According to r2SCAN-D4/SMD//B3LYP-D4, Al–Sb bond cleavage in Al(OH)2(H2O)-SbH2 (a cluster model of AlSb) by OH⁻ in aqueous solution (3 additional explicit water molecules, 1 M etchant, hydrolysis) (remark: this method missed its lab check; includes the metal's uptake of water; the metal may hold too few waters) has a G_rel of the reactant complex (RC) at 25 °C, with the infinitely separated reactants set to zero of -68.0 kJ/mol, a Gibbs energy of the first transition state relative to the separated reactants (Al-Sb breaks, 25 °C) of -62.3 kJ/mol, a Gibbs energy of the intermediate relative to the separated reactants (with the bond broken and no new group other than water on the metal, 25 °C) of -79.4 kJ/mol, a relative Gibbs energy of TS2 (hydrogen transfer, 25 °C, separated reactants as zero) of -78.8 kJ/mol and a G(product complex) − G(separated reactants) at 25 °C of -134.0 kJ/mol. According to ωB97M-V//ωB97X-D3(BJ), gaseous MoCl3(NCMe)⁺ (cation of: (acetonitrile)trichloromolybdenum) has a multiplicity of the most stable spin state of 3. At the RPBE//rev-vdW-DF2 level, the reaction Ti(C6H6)* → Ti* + C6H6* on Al-terminated γ-TiAl(110) (remark: this method puts whole depositions too far uphill; may include the slab's own magnetism) shows an energy of reaction with all species adsorbed separately of 1.65 eV. According to ωB97M-V//ωB97X-D3(BJ), the appearance of F⁺ from gaseous MnF3 under electron impact (co-products: MnF2 + 2 e⁻) (remark: not checked against measurements) has a thermodynamic threshold energy at 0 K of 20.58 eV. According to ωB97M(2) with measured sublimation enthalpies, the reaction WBr5(g) → W(s) + 5/2 Br2(g) (remark: the same calculation in ωB97M-V missed its lab check) has a ΔH(298 K) of reaction of 3.44 eV. According to r2SCAN+rVV10, the reaction Si-OH + H2O → Si-OH + H2O of one molecule with one Si-OH bond in non-crystalline SiO2 with 1 mol of OH per 6 mol of Si (simulation cell Si36O75H6) (for cleavage of one typical Si–O bond of length 1.62 Å, Si center bound to 4 O, departing O bound to 1 H and 1 Si, Si–O–H angle 118°) (remark: not checked against measurements; the glass is a bond-switching model) has an energy of the pre-reaction complex relative to the gas-phase molecule and the bare glass of -0.57 eV. According to scalar-relativistic MP2, an isolated Mg⁰–Ag⁰ atom pair (lowest-energy electronic solution found, head-on encounter, energy as ECM) (remark: not checked against measurements) has a distance of closest approach at 1000 eV of 0.514 angstrom and a distance of closest approach at 3000 eV of 0.3439 angstrom. According to r2SCAN on HSE06 geometries, Ge at the Hf position in zircon-type HfSiO4 (charge -1, spin 1/2, about C2v symmetry, nucleus: O with 1 Si at 1.62 Å, 1 Ge at 2.10 Å and 1 Hf at 2.12 Å, 2.1 Å from the atom with the most spin, mean of 2 alike) (remark: this charge is never the stable one; in a test radical the isotropic part was over 25% off the all-electron value) has an isotropic hyperfine parameter a for ¹⁷O of -14.1 MHz and an axial component of the ¹⁷O hyperfine tensor, (A∥ − A_iso)/2 of -6.27 MHz. At the ωB97M-V/C-PCM//B3LYP-D4 level, the aqueous GeF3-OGe(OH)3 + HF reaction (Ge–O cleavage, GeO2 cluster model) (3 extra explicit H2O, [etchant] = 1 M, associative pathway) (remark: this method missed its lab check) shows a G_rel of the reactant complex (RC) at 25 °C, with the infinitely separated reactants set to zero of 24.4 kJ/mol, a free energy of intermediate 1 (adduct) at 25 °C with respect to the separated reactants of -30.3 kJ/mol, a ΔG of TS2 vs. separated reactants (Ge–O formation, 25 °C) of -21.6 kJ/mol, a ΔG(IM2) relative to isolated reactants (adduct, T = 25 °C) of -34.8 kJ/mol, a ΔG(INT3, adduct) vs. separated reactants at 25 °C of -45.3 kJ/mol and a Gibbs free energy of the fourth intermediate (adduct) relative to the separated reactants at 25 °C of -27.5 kJ/mol. According to LAK on r2SCAN geometries, an O atom (bonded to 2 Ga and 2 Zn; 2.63 Å from the defect) at an O vacancy (charge 0; the missing O was bonded to 3 Ga; nearest metals Ga at 1.6 Å, Ga at 1.7 Å, Ga at 2.4 Å, Ga at 2.8 Å and Zn at 3.1 Å) in a-Ga-Zn-O (cation ratio Ga:Zn = 2:1) (remark: such values missed their lab check; a learned potential made the glass; includes a lasting rearrangement of the glass) has a C_Q(¹⁷O) of 3.14 MHz. According to RPBE + defect scattering theory, substitutional Zr in Al [Fm-3m, no. 225] has a residual resistivity per atomic percent in the dilute limit of 5.89 μΩ cm per at.%. According to B2GP-PLYP-D3(BJ)//ωB97X-D3(BJ), the gas-phase ion-pair formation e⁻ + Al(OEt) → Al⁺ + OEt⁻ + e⁻ (remark: not checked against measurements) has a thermodynamic threshold energy at 0 K of 9.31 eV. At the PBEsol + transition-state theory with r2SCAN vibrations level, Al2Lu [Fd-3m, no. 227] (exactly stoichiometric) (remark: the same calculation in r2SCAN missed its lab check on diffusion in compounds; a lower path may exist) shows an activation energy for net-transport (not tracer) diffusion of Al at 300 °C of 2.31 eV, a log10 of the mass-transport (non-tracer) diffusion coefficient of Al in cm²/s at 100 °C of -32.2, a log10 of the mass-transport (non-tracer) diffusion coefficient of Al in cm²/s at 300 °C of -21.3 and a log10 of the mass-transport (non-tracer) diffusion coefficient of Al in cm²/s at 400 °C of -18.3. According to optB88-vdW//r2SCAN+rVV10, the reaction O-H* + Hf(NEtMe)4 → O-Hf(NEtMe)3* + HNEtMe (Hf(NEtMe)4 = tetrakis(ethylmethylamido)hafnium) on OH-covered wurtzite CoO(0001) (5.7 bridging OH/nm²) as a model for the native oxide on Co (supercell area of 1.40 nm²) (remark: not checked against measurements; this method nearly closes the oxide's gap) has an energy of the adsorbed products relative to the separated reactants of -3.16 eV, a ΔEr for non-interacting reactants going to non-interacting products of -2.41 eV and an energy required to desorb the gaseous product of 0.75 eV. At the r2SCAN on r2SCAN+rVV10 geometries level, a surface Al atom (bonded to 6 Ru and 4 Al, and to C of the adsorbate; level with the adsorbate-free surface's top heavy atom) beside reacted GaMe3 (split into CH3Ga (on Ru), CH3 (on Ru) and CH3 (on Al and Ru)) on clean RuAl(110) surface (1.00 nm⁻² coverage) (remark: other products may be lower) shows a ground-state q_Bader(Al) of 1.92 e and a Q_Bader of Al (final state, incl. core-hole charge) of 0.58 e. According to ωB97X-D3(BJ), the product complex of the gas-phase ligand exchange IrCl(CO)3 + Zn(C2H5)2 → Ir(C2H5)(CO)3 + Zn(C2H5)Cl (singlet) has a ΔS with respect to the free reactants at 298 K and 1 bar of -177.5 J/(mol K), an Ir–Zn bond length (additional bond between the reactants) of 2.64 angstrom, a Mayer bond order of the additional Ir–Zn bond between the two reactants of 0.31 and a total Hirshfeld charge of the reactant 1 fragment of -0.06 e. According to HSE06 (partly with r2SCAN force constants) + T-matrix and Boltzmann transport, N at the O position in MgO (defect density 1e20 cm-3, +1 charge state, 2 unpaired spins, electron-phonon scattering not included) (remark: the same calculation in r2SCAN missed its lab check on dopants that give free carriers; the defect's scattering is probably a little low; leaves out scattering by the defect's spin or reorientation) has a phononic thermal conductivity kph at 200 K of 59.9 W/mK, a phononic thermal conductivity kph at 400 K of 32.1 W/mK and a phononic thermal conductivity kph at 600 K of 21.3 W/mK. According to r2SCAN-D4//ωB97X-D3(BJ), gaseous Se(vinyl) (name: vinylselenium) (remark: not checked against measurements; a ground state's spin is unsure) has an adiabatic ionization energy (rearranged cation) of 8.49 eV. At the rev-vdW-DF2 level, C6H6 adsorbed on the Mo (111) facet shows a shortest C–Mo bond length between adsorbate and surface of 2.32 angstrom and a longest intra-adsorbate C-C bond length of 1.47 angstrom. According to GGA-PBEsol, one adsorbed Cl atom on an Pt(111) substrate (remark: the same calculation in r2SCAN+rVV10 missed its lab check on barriers) has a lowest hopping diffusion barrier of 0.369 eV. According to r2SCAN+rVV10, the AbC/AcB structure of antiparallel (AP) bilayer SnSe2 (biaxial strain of +2%, stacking sequence read from the bottom up, capital letters denote anions) (remark: not checked against measurements) has a VB maximum at 0.33 of the Γ-to-M segment (upper vacuum level set to zero) of -6.449 eV, a proportion of the valence-band-edge state localised in layer 1 from the bottom of 60 %, a proportion of the valence-band-edge state localised in layer 2 from the bottom of 40 %, a conduction band minimum at M relative to the top vacuum level of -5.422 eV, a layer 1 character of the conduction-band minimum (bottom layer = 1) of 35 % and a layer 2 character of the conduction-band minimum (bottom layer = 1) of 65 %. At the PBE0-D3(BJ)//ωB97X-D3(BJ) level, the gas-phase abstraction Pt(MeCp)(CH3)3 + H → Pt(cyclo[C(CH2)CHCHCHCH])(CH3)3 + H2 (remark: the same calculation in ωB97M-V missed its lab check on transition metals' reaction enthalpies) shows a reaction enthalpy ΔHr (298 K) of -45.3 kJ/mol. At the r²SCAN level, cleavage along a (111) plane doped with S at Si sites in Si [Fd-3m, no. 227] (1 S per 4 primitive in-plane unit cells (planar density 1.95 × 10¹⁴ cm⁻²), electrically neutral cell, fracture plane between layers initially 2.36 Å apart) (remark: on a k-mesh that may miss the band edges) shows a calculated bandgap at a rigid opening displacement of 2.2 Å of 0.01 eV. At the r2SCAN ΔSCF level, Ga at the Al position neighboring interstitial O in corundum (Al2O3) (charge -2, atom: Ga with 7 O at 1.89 to 2.33 Å, part of the defect) (remark: such values missed their lab check, which had only other elements) shows a Ga 2p XPS chemical shift vs. Ga on the Al site (q = 0) of -0.73 eV, an initial-state Ga 2p binding-energy shift with respect to the Ga_Al defect with charge 0 of -0.64 eV and a core-hole screening contribution to the Ga 2p binding-energy shift with respect to substitutional Ga_Al with charge 0 of -0.09 eV. At the r2SCAN with HSE06 band edges level, N in an interstitial position in B-Ta2O5 (remark: a lower state may be missing; the host's gap is unsure) shows a (0/-1) CTL above the VBM of 2.92 eV, a (0/-1) CTL below the CBM of 1.82 eV, a (-1/-3) CTL above the VBM of 3.58 eV and a (-1/-3) CTL below the CBM of 1.16 eV. At the RPBE//rev-vdW-DF2 level, an adlayer of atomic O on N-terminated ε-TaN(10-11) (1.12 nm² cell) (remark: not checked against measurements; the surface itself rearranges; the thin slab's top layer has slid) shows an average formation energy per adsorbate at a coverage of 12.5 nm⁻², relative to gas-phase O2 of -3.04 eV. At the GGA-PBEsol level, disorder due to antisite defects in Ru2Al3 [I4/mmm, no. 139] (LRO parameter 0.90, ordered = 1, random = 0) shows a root-mean-square displacement of atoms from their ideal lattice positions of 0.11 angstrom and a largest principal strain against the perfect crystal at equal volume (in any cell, uncertain by up to 2 points) of 1.3 %. According to r2SCAN with half a core hole, an O atom (neighbours Ga at 1.84 Å (which has 4 O), Ga at 1.85 Å (4 O), In at 2.21 Å (6 O)) in InGaZnO4 (amorphous) (pristine, quenched model 8, 1 eV broadening, energies calibrated against the measured ZnO peak) (remark: not checked against measurements; a learned potential made the glass) has a maximum cross-section σ_max of the 1st of 3 O K-edge absorption peaks of 1.20 Mb, a X-ray absorption cross-section σ at the 2nd of 3 O K-edge peaks of 1.03 Mb and an O K-edge absorption cross section at the 3rd of 3 peaks of 0.41 Mb. According to HSE06 on r2SCAN geometries, the non-dissociated screw dislocation in InAs [F-43m, no. 216] (b = 1/2⟨110⟩, ξ ∥ ⟨110⟩, most favourable core geometry identified, periodic array of dipoles with cores spaced 21 Å) (remark: this method missed its lab check) has an energy of the highest occupied state above the bulk valence band maximum, for a bulk band gap of 0.36 eV of 0.12 eV and a lowest unoccupied state above the bulk valence band maximum, for a bulk band gap of 0.36 eV of 0.41 eV. According to ωB97M-V//r2SCAN+rVV10, the reaction O-H* + HfCp(NMe2)3 → O-Hf(C5H5)(NMe2)2* + HNMe2 (HfCp(NMe2)3 = (cyclopentadienyl)tris(dimethylamido)hafnium) at a full inhibitor layer of butylamine (bound by BuNH2 + OH* → C4H10N* + H2O; 4.2 per nm²), less one molecule per cell, on amorphous HfO2 with 6.7 OH per nm² (1.19 nm² cell) (remark: not checked against measurements; a surface atom is drawn up, over an unknown barrier; one patch of a glass that a learned potential made; the top may be a constrained point on the way into the layer) has an apparent activation energy relative to the separated reactants of 0.57 eV and an ETS(inhibited) − ETS(uninhibited), each at its best site of 2.38 eV. At the r2SCAN+rVV10 level, tetragonal (P42/nmc) HfO2 with Sn on 37.5% of the cation sites (stress-free, one quasi-random Hf20Sn12O64 cell) (remark: the tetragonal cell is distorted, and is tetragonal only on average) shows a cell volume per cation of 33.79 Å^3. At the PBEsol ΔSCF on r2SCAN+rVV10 geometries level, an O atom (in C4H12NO3Si; bonded to H and O; accepting 2 H bonds from O, donating an H bond to O) of the adsorbed product of the step O-SiMe2(NMe2)* + O3 → O-SiMe2(NMeCH2-OOOH)* (earlier: SiMe2(NMe2)2 binds at O-H and loses NMe2 as HNMe2) on low-cristobalite SiO2 (101) facet terminated by single silanols at 4.9/nm² (0.61 nm⁻² coverage) (remark: not checked against measurements; the product may have lower forms; less sure, as electrons probably drifted into a level that the hole pulls down) shows an O 1s binding energy shift relative to O bonded to O in gas-phase O3 of -2.16 eV.